First-principles data

| crystal | symmetry | case | measured | functional | remark | result |
|---|---|---|---|---|---|---|
| Ba2HfSe2S2 | No. 139 | vacant Hf site, defect formation energy minimized over growth conditions | - | r2SCAN+rVV10 with HSE06 band edges | further charges may be stable | formation energy for EF in the middle of the band gap 2.16 eV |
| w-aluminum nitride | - | Al-site Mg | AlN (P63mc): defect level above the valence band = 510 meV, or 0.51 eV (for Mg, acceptor, approximate value, optical and electrical measurements), defect level above the valence band = 530 meV (for Mg, acceptor) | DD-RSH-CAM | further charges may be stable | (0/−) level relative to the valence band maximum 1.36 eV; (0/−) level's depth below the conduction band minimum 5.11 eV |
| ScVO3 | Pnma | (001) surface, ending in O over 2 O and Sc | - | r2SCAN+U | - | surface energy per unit area 1.8 J m-2 |
| (110)-oriented Ba2ZrTiO6 surface | No. 225 | terminated by 2 O over Ba2ZrTiO2, from the bulk band edges | - | DFT-r2SCAN | - | ionization potential 6.5 eV |
| HfO2 | Pca21 | Si on Hf's site next to interstitial O | - | DFT-r2SCAN | some electrons of Si_Hf–O_i(-4) may be the host's own | metastable (3−/4−) level relative to the valence band maximum 4.40 eV |
| zincblende gallium arsenide | - | migration of the C interstitial, q=0, unpaired electrons: 2 | - | DFT-r2SCAN | The search reached its limit of time before it had tried every likely hop, so a lower path is likelier than usual; If the spin changes on the way, to 0 unpaired electrons, the barrier in r2SCAN could be as low as 0.86 eV; If the spin changes on the way, to 0 unpaired electrons, the barrier in HSE06 could be as low as 0.87 eV | migration barrier in all three dimensions 1.09 eV |
| cadmium tin phosphide chalcopyrite | - | vacant P site, defect formation energy minimized over growth conditions | - | r2SCAN+rVV10 with HSE06 band edges | - | formation energy for EF in the middle of the band gap 1.42 eV |
| diamond-cubic germanium | No. 227 | migration of the Sn interstitial, q=0 | - | DFT-HSE06 | The lowest form's or the saddle's largest moves, in the smaller cell and then in HSE06, add up to over 0.8 Å, so HSE06's value is less sure | energy barrier for three-dimensional migration 1.04 eV |
| (11-20)-oriented MgZnTeSe surface | No. 160 | terminated by MgZnTeSe over MgZnTeSe, from the bulk band edges | - | DFT-HSE06 | - | conduction band minimum below the vacuum level 3.3 eV |
| Y4GeO8 | No. 62 | Y-site Zr, 4c site (0.02, 0.25, 0.03), most favorable growth conditions for this defect | - | r2SCAN with HSE06 band edges | further charges may be stable | formation energy for EF in the middle of the band gap -0.34 eV |
| petedunnite (CaZnSi2O6) | No. 15 | neutral vacant Si site, in the silicon-rich limit | - | DFT-r2SCAN | - | defect formation energy 11.4 eV |
| Sr2Bi2S5 | No. 164 | - | - | r2SCAN+rVV10 | - | computed direct band gap 1.40 eV; computed band gap with SOC 0.83 eV |
| La3ZnGaSe7 | No. 173 | Zn-site Li, defect formation energy minimized over growth conditions | - | r2SCAN+rVV10 with HSE06 band edges | - | formation energy for EF in the middle of the band gap -0.11 eV |
| monoclinic arsenic selenide | No. 14 | Cu in an interstitial position | - | DD-RSH-CAM | - | zero-phonon line for electron capture in charge state +2 1.96 eV; lattice reorganization energy λ (e⁻ capture, initial q = +2) 0.25 eV; free-to-bound emission peak (radiative electron capture, initial q = +2) 1.72 eV; emission linewidth at 300 K for electron capture by the +2 charge state 0.27 eV |
| ordered Mg0.5Cd0.5Te | No. 26 | vacant Mg site, defect formation energy minimized over growth conditions | - | r2SCAN+rVV10 with HSE06 band edges | further charges may be stable | E_form at the VBM (q = +4) 2.17 eV; E_form at the VBM (q = +3) 1.58 eV; E_form at the VBM (q = +2) 1.44 eV; E_form at the VBM (q = 0) 2.15 eV; E_form at the VBM (q = -1) 2.57 eV; E_form at the VBM (q = -2) 3.71 eV |
| Ba3In2O6 | No. 139 | O-site F, Wyckoff position 4e (0, 0, 0.3), at the chemical potential limit most favorable to the defect | - | r2SCAN with HSE06 band edges | - | E_form at the VBM (q = +1) -1.40 eV; E_form at the VBM (q = 0) 0.69 eV |
| Ba2Sn | No. 62 | vacant Sn site | - | DD-RSH-CAM | further charges may be stable | (2+/+) level relative to the valence band maximum 0.22 eV; (2+/+) level's depth below the conduction band minimum 0.02 eV; (+/0) level relative to the valence band maximum 0.24 eV; (+/0) level's depth below the conduction band minimum 0.00 eV |
| monoclinic ZrO2 | P21/c | C on O's site next to Cl on O's site | - | DFT-r2SCAN | the host may rearrange around C_O–Cl_O(+7); C_O–Cl_O(+7) may not be converged; a level of C_O–Cl_O may be missing | metastable (7+/6+) level relative to the valence band maximum 2.04 eV |
| SrAlGe | No. 187 | one aluminum and one germanium atom with their lattice sites swapped, charge: 0 | - | DFT-r2SCAN | - | formation energy of a pair of neighbouring anti-site defects 0.69 eV |
| barium calcium carbonate | No. 150 | O-site F, 6g (0.18, 0.65, 0.18) | - | r2SCAN with HSE06 band edges | - | (+/−) level relative to the valence band maximum 3.07 eV; (+/−) level's depth below the conduction band minimum 3.03 eV |
| cristobalite-type boron phosphate | No. 82 | interstitial B | - | r2SCAN with HSE06 band edges | - | zero-phonon line for electron capture in charge state +3 5.53 eV; lattice reorganization energy λ (e⁻ capture, initial q = +3) 3.10 eV; free-to-bound emission peak (radiative electron capture, initial q = +3) 2.43 eV; emission linewidth at 300 K for electron capture by the +3 charge state 0.99 eV |
| (110)-oriented Y3InN surface | No. 221 | terminated by half a layer of Y over YInN | - | DFT-r2SCAN | - | E_vac − EF 2.7 eV |
| Ir3B2 | Imma | (013) surface, ending in half a plane of Ir over B | - | DFT-r2SCAN | - | directionally averaged tensile surface stress 3.5 N/m |
| La3Gd5O12 | I212121 | (101) surface, ending in LaO2 over Gd2O2, from the bulk band edges | - | DFT-r2SCAN | - | conduction band minimum below the vacuum level 0.5 eV |